{"compound": "SiMe3(NMe2) adsorbed on bare α-quartz SiO2(0001), closed by siloxane bridges", "system": "not dissociated, surface concentration 0.70E14 cm-2", "method": "ωB97M-V//r²SCAN+rVV10", "remark": "not checked against measurements", "electronic adsorption energy ΔE_ads, exothermic negative [eV]": -0.59}
{"compound": "butanal adsorbed on Si(100)-(2×1), with one H on each dimer atom", "system": "not dissociated, surface concentration 0.85E14 cm-2", "method": "r²SCAN+rVV10", "remark": "not checked against measurements; at best metastable, as a reacted form is lower in r2SCAN+rVV10", "electronic adsorption energy ΔE_ads, exothermic negative [eV]": -0.35}